Computed values

| Formula | Space group | System | Method | Remark | Workfunction [eV] |
|---|---|---|---|---|---|
| Pd₂Ni | C2/m | (100) facet, 9.8 Å thick film | r²SCAN | - | 4.67 |
| Nb₂Mo₃ | R3̄m | (112̄0) facet, 9.0 Å thick film | GGA-PBEsol | - | 4.50 |
| MgPt₂Ni | I4/mmm | (100) facet, 3.9 Å thick film | HSE | doubtful | 4.18 |
| Sc3Zn4Al2 | C2/m | (001) surface, 7.3 Å film | r²SCAN | - | 3.91 |
| Zr2PdH2 | I4/mmm | (100) surface, 4.7 Å film | HSE12s+SOC | - | 4.03 |
| CoCuAl₂ | Fm3̄m | (110) facet, 8.2 Å thick film | r²SCAN+rVV10 | - | 4.82 |
| InSnSb | P3m1 | (112̄0) facet, 8.6 Å thick film | DFT-LDA | - | 4.41 |
| Ti₂Al₃ | I4/mmm | (100) facet, 8.3 Å thick film | GGA-PBEsol | - | 3.72 |
| BaNi2Si | P63/mmc | (10-10) surface, 13.9 Å film | GGA-PBEsol | - | 3.04 |
| ScHf₂Zr₄ | R3̄m | (112̄0) facet, 7.9 Å thick film | HSE | - | 3.15 |
| MnAg3Se4 | I-42m | (100) surface, 8.8 Å film | r²SCAN+rVV10 | - | 5.66 |
| CuAl2-type Ta₂Ni | I4/mcm | (100) facet, 6.2 Å thick film | GGA-PBEsol | - | 3.77 |